DLPNO-CCSD(T)/CBS//B3LYP-D4 plus ωB97M-V/SMD solvation gives the aqueous etch step in which water breaks the Si-H bond of SiH$_{2}$(SiH$_{3}$)-H (cluster model for silicon) with the aid of NH$_{3}$ (with 3 extra explicit water molecules and 1 M etchant, via an associative route) (remark: this method missed its lab check) an overall free-energy barrier ΔG‡ (25 °C, largest climb from the reactants or any earlier minimum) of 104.1 kJ mol⁻¹ and a log10(k$_{Eyring}$/s⁻¹) per bond at 25 °C with 1 mol/L etchant of -5.4.
DLPNO-CCSD(T)/CBS//B3LYP-D4 plus ωB97M-V/SMD solvation predicts that the aqueous cleavage of the Si-N bond of SiH(OH)2-NHSiH3 (a cluster model of silicon nitride) by HF with HCl (3 further explicit waters, etchant at 1 mol/L, its parts already together, associative path) (remark: this method missed its lab check; ωB97M-V's Si-N barriers are far below those from measured etch rates) has an overall free-energy barrier ΔG‡ (25 °C, largest climb from the reactants or any earlier minimum) of 25.0 kJ mol⁻¹ and a log₁₀(k$_{TST}$/s⁻¹) per bond (25 °C, [preassociated etchant] = 1 M) of 8.4.
ωB97M-V/C-PCM//B3LYP-D4 gives hydrolytic cleavage of the germanium–silicon bond of the SiGe model compound GeH$_{2}$F-SiH$_{3}$ by H2O in an aqueous medium (+3 explicit H2O, pure H2O, associative, not the lowest path found) (remark: this method missed its lab check; rough, as a constrained structure stands in for a saddle; ωB97M-V's barriers for Ge and SiGe are far above those from measured etch rates) an overall free-energy barrier ΔG‡ (25 °C, largest climb from the reactants or any earlier minimum) of 181.9 kJ mol⁻¹.
ωB97M-V/SMD//B3LYP-D4 gives H$_{2}$O$_{2}$ oxidation of the Si-Si bond in SiH$_{3}$-SiH$_{3}$, a cluster model of silicon, in water (6 further explicit waters, etchant at 1 mol/L, a second alternative to the lowest path found, multistep oxidation) (remark: this method missed its lab check) an overall free-energy barrier ΔG‡ (25 °C, largest climb from the reactants or any earlier minimum) of 132.7 kJ mol⁻¹.
ωB97M-V/C-PCM//B3LYP-D4 predicts that Si-O hydrolysis at Si(OH)$_{2}$-O in ring Si(OH)$_{2}$O(SiH$_{2}$O)$_{2}$ (model cluster of strained SiO$_{2}$), NH$_{3}$-assisted, aqueous (with 3 extra explicit water molecules and 1 M etchant, via an associative route) (remark: this method missed its lab check) has an overall free-energy barrier ΔG‡ (25 °C, largest climb from the reactants or any earlier minimum) of 56.4 kJ mol⁻¹ and a log10(k$_{Eyring}$/s⁻¹) per bond at 25 °C with 1 mol/L etchant of 2.9.
LC-ωPBE-D3(BJ)/SMD//B3LYP-D4 gives the cleavage of the Ge–O bond by HF in water for the Ge(OGeH$_{3}$)$_{2}$(OH)-OGeH$_{3}$ cluster model of GeO$_{2}$ (with 3 extra explicit water molecules and 1 M etchant, via an associative route) (remark: this method missed its lab check) an overall free-energy barrier ΔG‡ (25 °C, largest climb from the reactants or any earlier minimum) of 50.9 kJ mol⁻¹ and a log10(k$_{Eyring}$/s⁻¹) per bond at 25 °C with 1 mol/L etchant of 3.9.
LC-ωPBE-D3(BJ)/SMD//B3LYP-D4 predicts that the aqueous oxidation of the Ge-Si bond of GeH(SiH3)(OH)-SiH3 (a cluster model of SiGe) by H2O2 with HF (3 further explicit waters, etchant at 1 mol/L, its parts already together, multistep oxidation) (remark: this method missed its lab check; ωB97M-V's barriers for Ge and SiGe are far above those from measured etch rates) has an overall free-energy barrier ΔG‡ (25 °C, largest climb from the reactants or any earlier minimum) of 118.8 kJ mol⁻¹ and a log₁₀(k$_{TST}$/s⁻¹) per bond (25 °C, [preassociated etchant] = 1 M) of -8.0.
r2SCAN-D4/SMD//B3LYP-D4 gives the Sc-O hydrolysis step in acidic wet etching of Sc$_{2}$O$_{3}$ (modeled by the ScF$_{2}$(H$_{2}$O)-OSc(OH)$_{2}$(H$_{2}$O) cluster) with aqueous H$_{3}$O⁺ (hydrolysis in 1 M etchant with 3 extra explicit solvent waters) (remark: this method missed its lab check; the metal has fewer neighbors than in many solids, so may react far more easily than its film; the metal may hold too few waters; ωB97M-V's barriers on metals are below measured ones; forms with a further bridge, which can be much lower, were left out) an overall free-energy barrier ΔG‡ (25 °C, largest climb from the reactants or any earlier minimum) of 42.3 kJ mol⁻¹ and a log10(k$_{Eyring}$/s⁻¹) per bond at 25 °C with 1 mol/L etchant of 5.4.
ωB97M-V/C-PCM//B3LYP-D4 gives the aqueous cleavage of the Al-P bond of AlCl2(H2O)-PH2 (a cluster model of AlP) by OH⁻ (3 further explicit waters, etchant at 1 mol/L, an alternative to the lowest path found, hydrolysis) (remark: this method missed its lab check; the metal has fewer neighbors than in many solids, so may react far more easily than its film; the metal may hold too few waters; ωB97M-V's barriers on metals are below measured ones) an overall free-energy barrier ΔG‡ (25 °C, largest climb from the reactants or any earlier minimum) of 46.1 kJ mol⁻¹.
PBE0-D3(BJ)/SMD//B3LYP-D4 gives the aqueous cleavage of the Ga-O bond of Ga(OH)2(H2O)-OSn(OH)3 (a cluster model of an oxide of In, Ga, Zn or Sn, such as IGZO or ITO) by H2O2 (keeping its O-O bond) (1 M etchant, 3 more waters treated explicitly, bond from the metal to the incoming group forms first) (remark: this method missed its lab check; the metal has fewer neighbors than in many solids, so may react far more easily than its film; the metal may hold too few waters; ωB97M-V's barriers on metals are below measured ones; forms with a further bridge, which can be much lower, were left out) an overall free-energy barrier ΔG‡ (25 °C, largest climb from the reactants or any earlier minimum) of 43.9 kJ mol⁻¹ and a log10(k$_{Eyring}$/s⁻¹) per bond at 25 °C with 1 mol/L etchant of 5.1.
LC-ωPBE-D3(BJ)/SMD//B3LYP-D4 gives aqueous-phase rupture of the Si–H bond of SiF$_{3}$-H by the HF$_{2}$⁻ anion, with the NH$_{4}$⁺ cation (with 3 extra water molecules treated explicitly, 1 mol L⁻¹ preassembled etchant, via an associative pathway) (remark: this method missed its lab check; rough, as its top isn't a saddle) an overall free-energy barrier ΔG‡ (25 °C, largest climb from the reactants or any earlier minimum) of 33.1 kJ mol⁻¹ and a log₁₀(k$_{TST}$/s⁻¹) per bond (25 °C, [preassociated etchant] = 1 M) of 7.0.
r2SCAN-D4/SMD//B3LYP-D4 gives Si–O bond cleavage by aqueous HF$_{2}$⁻ in the low-k organosilicate cluster model Si(CH$_{3}$)(OH)$_{2}$-OSiH$_{3}$ (with 2 extra explicit water molecules and 1 M etchant, via an associative route) (remark: this method missed its lab check) an overall free-energy barrier ΔG‡ (25 °C, largest climb from the reactants or any earlier minimum) of 52.4 kJ mol⁻¹ and a log10(k$_{Eyring}$/s⁻¹) per bond at 25 °C with 1 mol/L etchant of 3.6.
ωB97M-V/SMD//B3LYP-D4 gives water-induced rupture of the Ge–Ge bond in the model germanium cluster Ge(GeH$_{3}$)$_{2}$(OH)-GeH$_{3}$ with the aid of H$_{3}$PO$_{4}$ in aqueous medium (with 3 extra water molecules treated explicitly, 1 mol L⁻¹ etchant, direct pathway involving no adduct) (remark: this method missed its lab check; ωB97M-V's barriers for Ge and SiGe are far above those from measured etch rates) an overall free-energy barrier ΔG‡ (25 °C, largest climb from the reactants or any earlier minimum) of 144.3 kJ mol⁻¹, a log10(k$_{Eyring}$/s⁻¹) per bond at 25 °C with 1 mol/L etchant of -12.5 and a common logarithm of the per-bond second-order rate constant k$_{2}$ in L mol⁻¹ s⁻¹ (Eyring theory, 25 °C, infinite dilution) of -12.5.
ωB97M-V/SMD//B3LYP-D4 predicts that the aqueous reaction between the OH⁻ anion and Si(OH)$_{3}$-F that breaks the Si–F bond (with 4 extra explicit water molecules and 1 M etchant, via an associative route) (remark: this method missed its lab check) has an overall free-energy barrier ΔG‡ (25 °C, largest climb from the reactants or any earlier minimum) of 45.9 kJ mol⁻¹, a log10(k$_{Eyring}$/s⁻¹) per bond at 25 °C with 1 mol/L etchant of 4.8 and a common logarithm of the per-bond second-order rate constant k$_{2}$ in L mol⁻¹ s⁻¹ (Eyring theory, 25 °C, infinite dilution) of 8.9.
r2SCAN-D4/SMD//B3LYP-D4 gives the reaction in which H$_{2}$O$_{2}$ in water oxidizes the germanium–selenium bond of the GeSe model cluster GeH$_{2}$(OH)-SeGeH$_{3}$ (3 further explicit waters, etchant at 1 mol/L, a second alternative to the lowest path found, multistep oxidation) (remark: this method missed its lab check) an overall free-energy barrier ΔG‡ (25 °C, largest climb from the reactants or any earlier minimum) of 82.6 kJ mol⁻¹.
ωB97M-V/C-PCM//B3LYP-D4 gives aqueous In-N scission with the HF/H$_{3}$O⁺ pair as the etchant (InCl$_{2}$(H$_{2}$O)-NHIn(OH)$_{2}$(H$_{2}$O) cluster for InN) (3 more waters included explicitly, 1 mol dm⁻³ etchant with its components already associated, metal first takes up the new ligand) (remark: this method missed its lab check; the metal has fewer neighbors than in many solids, so may react far more easily than its film; the metal may hold too few waters; ωB97M-V's barriers on metals are below measured ones; forms with a further bridge, which can be much lower, were left out) an overall free-energy barrier ΔG‡ (25 °C, largest climb from the reactants or any earlier minimum) of 64.7 kJ mol⁻¹ and a log₁₀(k$_{TST}$/s⁻¹) per bond (25 °C, [preassociated etchant] = 1 M) of 1.5.
PBE0-D3(BJ)/SMD//B3LYP-D4 gives Hf–O bond cleavage of the Hf(OH)$_{3}$–OY(OH)$_{2}$(H$_{2}$O) cluster (a doped/mixed HfO$_{2}$ model) by H$_{2}$O$_{2}$ in water, O–O bond retained (1 M etchant, 3 more waters treated explicitly, bond from the metal to the incoming group forms first) (remark: this method missed its lab check; the metal has fewer neighbors than in many solids, so may react far more easily than its film; the metal may hold too few waters; ωB97M-V's barriers on metals are below measured ones; forms with a further bridge, which can be much lower, were left out) an overall free-energy barrier ΔG‡ (25 °C, largest climb from the reactants or any earlier minimum) of 60.7 kJ mol⁻¹ and a log10(k$_{Eyring}$/s⁻¹) per bond at 25 °C with 1 mol/L etchant of 2.2.
PBE0-D3(BJ)/SMD//B3LYP-D4 predicts that the aqueous cleavage of the Si-O bond of Si(OSiH3)(OH)2-OSiH3 (a cluster model of SiO2) by F⁻ (1 further explicit water, etchant at 1 mol/L, associative path) (remark: this method missed its lab check; with so few waters the barrier may be far off) has an overall free-energy barrier ΔG‡ (25 °C, largest climb from the reactants or any earlier minimum) of 52.8 kJ mol⁻¹ and a log10(k$_{Eyring}$/s⁻¹) per bond at 25 °C with 1 mol/L etchant of 3.5.
LC-ωPBE-D3(BJ)/SMD//B3LYP-D4 gives the aqueous reaction in which HCl breaks the Sn-O bond of the Sn(OH)$_{3}$-OSn(OH)$_{2}$CH$_{3}$ cluster (a model for a tin-oxo metal oxide resist) (3 more waters included explicitly, 1 mol dm⁻³ etchant with its components already associated, metal first takes up the new ligand) (remark: this method missed its lab check; the metal has fewer neighbors than in many solids, so may react far more easily than its film; the metal may hold too few waters; ωB97M-V's barriers on metals are below measured ones; forms with a further bridge, which can be much lower, were left out) an overall free-energy barrier ΔG‡ (25 °C, largest climb from the reactants or any earlier minimum) of 34.2 kJ mol⁻¹ and a log₁₀(k$_{TST}$/s⁻¹) per bond (25 °C, [preassociated etchant] = 1 M) of 6.8.
LC-ωPBE-D3(BJ)/SMD//B3LYP-D4 predicts that aqueous-phase rupture of the Si–Ge linkage in SiH(GeH$_{3}$)(OH)-GeH$_{3}$, a cluster mimicking SiGe, by HF$_{2}$⁻ in the presence of NH$_{4}$⁺ (with 3 extra water molecules treated explicitly, 1 mol L⁻¹ preassembled etchant, via an associative pathway) (remark: this method missed its lab check; ωB97M-V's barriers for Ge and SiGe are far above those from measured etch rates) has an overall free-energy barrier ΔG‡ (25 °C, largest climb from the reactants or any earlier minimum) of 74.0 kJ mol⁻¹ and a log₁₀(k$_{TST}$/s⁻¹) per bond (25 °C, [preassociated etchant] = 1 M) of -0.2.
ωB97M-V/C-PCM//B3LYP-D4 gives the breaking of the Si-N bond of the SiN_x model cluster Si(OH)₃-NHSi(OH)₃ by the H₃PO₄/H₃O⁺ pair in water (3 further explicit waters, etchant at 1 mol/L, its parts already together, associative path) (remark: this method missed its lab check; ωB97M-V's Si-N barriers are far below those from measured etch rates) an overall free-energy barrier ΔG‡ (25 °C, largest climb from the reactants or any earlier minimum) of 54.3 kJ mol⁻¹ and a log₁₀(k$_{TST}$/s⁻¹) per bond (25 °C, [preassociated etchant] = 1 M) of 3.3.
LC-ωPBE-D3(BJ)/SMD//B3LYP-D4 predicts that the aqueous oxidation of the Ge-Ge bond of Ge(OH)2F-GeH3 (a cluster model of germanium) by H2O2 (3 further explicit waters, etchant at 1 mol/L, an alternative to the lowest path found, multistep oxidation) (remark: this method missed its lab check; ωB97M-V's barriers for Ge and SiGe are far above those from measured etch rates) has an overall free-energy barrier ΔG‡ (25 °C, largest climb from the reactants or any earlier minimum) of 141.1 kJ mol⁻¹.
ωB97M-V/SMD//B3LYP-D4 gives aqueous HF-assisted peracetic acid oxidation of the Si-Si bond of SiH(SiH$_{3}$)F-SiH$_{3}$, a cluster model for silicon (3 additional explicit water molecules, 1 M preassociated etchant, stepwise oxidation) (remark: this method missed its lab check) an overall free-energy barrier ΔG‡ (25 °C, largest climb from the reactants or any earlier minimum) of 81.6 kJ mol⁻¹ and a log₁₀(k$_{TST}$/s⁻¹) per bond (25 °C, [preassociated etchant] = 1 M) of -1.5.
PBE0-D3(BJ)/SMD//B3LYP-D4 gives Si-C bond oxidation by H$_{2}$O$_{2}$(aq) (low-k organosilicate, cluster model Si(OH)$_{2}$F-CH$_{3}$) (3 additional explicit water molecules, 1 M etchant, stepwise oxidation, alternative to the lowest pathway found) (remark: this method missed its lab check) an overall free-energy barrier ΔG‡ (25 °C, largest climb from the reactants or any earlier minimum) of 145.5 kJ mol⁻¹.
LC-ωPBE-D3(BJ)/SMD//B3LYP-D4 predicts that the cleavage of the Ta–O bond by H$_{3}$PO$_{4}$ in water for the TaO(OH)$_{2}$-OTaO(OH)$_{2}$ cluster model of Ta$_{2}$O$_{5}$ (no further explicit waters, etchant at 1 mol/L, an alternative to the lowest path found, a path on which the metal first binds the new group) (remark: this method missed its lab check; the metal has fewer neighbors than in many solids, so may react far more easily than its film; the metal may hold too few waters; ωB97M-V's barriers on metals are below measured ones; forms with a further bridge, which can be much lower, were left out) has an overall free-energy barrier ΔG‡ (25 °C, largest climb from the reactants or any earlier minimum) of 80.4 kJ mol⁻¹.
LC-ωPBE-D3(BJ)/SMD//B3LYP-D4 gives aqueous Sc-N scission with the HF/H$_{3}$O⁺ pair as the etchant (ScCl$_{2}$(H$_{2}$O)-NHSc(OH)$_{2}$(H$_{2}$O) cluster for ScN) (3 more waters included explicitly, 1 mol dm⁻³ etchant with its components already associated, metal first takes up the new ligand) (remark: this method missed its lab check; a structure keeps a stray imaginary mode; rough, as its top isn't a saddle; the metal has fewer neighbors than in many solids, so may react far more easily than its film; the metal may hold too few waters; ωB97M-V's barriers on metals are below measured ones; forms with a further bridge, which can be much lower, were left out) an overall free-energy barrier ΔG‡ (25 °C, largest climb from the reactants or any earlier minimum) of 72.1 kJ mol⁻¹ and a log₁₀(k$_{TST}$/s⁻¹) per bond (25 °C, [preassociated etchant] = 1 M) of 0.2.
DLPNO-CCSD(T)/CBS//B3LYP-D4 plus ωB97M-V/SMD solvation predicts that the reaction in which H$_{2}$O$_{2}$ in water oxidizes the silicon–germanium bond of the SiGe model cluster SiH$_{2}$(GeH$_{3}$)-GeH$_{3}$ (1 further explicit water, etchant at 1 mol/L, an alternative to the lowest path found, multistep oxidation) (remark: this method missed its lab check; ωB97M-V's barriers for Ge and SiGe are far above those from measured etch rates) has an overall free-energy barrier ΔG‡ (25 °C, largest climb from the reactants or any earlier minimum) of 156.4 kJ mol⁻¹.
ωB97M-V/C-PCM//B3LYP-D4 gives the aqueous cleavage of the Si-O bond of SiF3-OSn(OH)3 (a cluster model of a silicate of Sn) by OH⁻ (3 further explicit waters, etchant at 1 mol/L, associative path) (remark: this method missed its lab check; the metal has fewer neighbors than in many solids, so may react far more easily than its film; the metal may hold too few waters; forms with a further bridge, which can be much lower, were left out) an overall free-energy barrier ΔG‡ (25 °C, largest climb from the reactants or any earlier minimum) of 40.0 kJ mol⁻¹ and a log10(k$_{Eyring}$/s⁻¹) per bond at 25 °C with 1 mol/L etchant of 5.8.
ωB97M-V/C-PCM//B3LYP-D4 predicts that the aqueous cleavage of the Si-Si bond of SiH-Si at a corner of a ten-atom cage cut from silicon and capped with H, as on a (111) face (a cluster model of silicon) by F⁻ with NH4⁺ (3 further explicit waters, etchant at 1 mol/L, its parts already together, direct path with no adduct) (remark: this method missed its lab check; rough, as its top isn't a saddle; B3LYP-D4 and ωB97M-V disagree, so the saddle may be misplaced) has an overall free-energy barrier ΔG‡ (25 °C, largest climb from the reactants or any earlier minimum) of 111.8 kJ mol⁻¹ and a log₁₀(k$_{TST}$/s⁻¹) per bond (25 °C, [preassociated etchant] = 1 M) of -6.8.
ωB97M-V/C-PCM//B3LYP-D4 gives the cleavage of the In–As bond by aqueous OH⁻ in the In(OH)$_{2}$(H$_{2}$O)-AsH$_{2}$ cluster model of InAs (+2 explicit H2O, [etchant] = 1 mol/L, alternative to the lowest-barrier path, hydrolytic) (remark: this method missed its lab check; a structure keeps a stray imaginary mode; the vibrations don't confirm a saddle; the metal has fewer neighbors than in many solids, so may react far more easily than its film; the metal may hold too few waters; ωB97M-V's barriers on metals are below measured ones) an overall free-energy barrier ΔG‡ (25 °C, largest climb from the reactants or any earlier minimum) of 171.0 kJ mol⁻¹.
ωB97M-V/C-PCM//B3LYP-D4 gives the aqueous oxidation of the Si-Si bond of SiH(OSiH3)(SiH3)-SiH3 (a cluster model of silicon's native oxide) by peracetic acid with HF (3 additional explicit water molecules, 1 M preassociated etchant, stepwise oxidation) (remark: this method missed its lab check) an overall free-energy barrier ΔG‡ (25 °C, largest climb from the reactants or any earlier minimum) of 100.1 kJ mol⁻¹ and a log₁₀(k$_{TST}$/s⁻¹) per bond (25 °C, [preassociated etchant] = 1 M) of -4.7.
ωB97M-V/SMD//B3LYP-D4 predicts that the cleavage of the Sn–O bond by HF in water for the SnF$_{3}$-OSn(OH)$_{3}$ cluster model of SnO$_{2}$ (1 M etchant, 3 more waters treated explicitly, bond from the metal to the incoming group forms first) (remark: this method missed its lab check; the metal has fewer neighbors than in many solids, so may react far more easily than its film; the metal may hold too few waters; ωB97M-V's barriers on metals are below measured ones; forms with a further bridge, which can be much lower, were left out) has an overall free-energy barrier ΔG‡ (25 °C, largest climb from the reactants or any earlier minimum) of 69.2 kJ mol⁻¹ and a log10(k$_{Eyring}$/s⁻¹) per bond at 25 °C with 1 mol/L etchant of 0.7.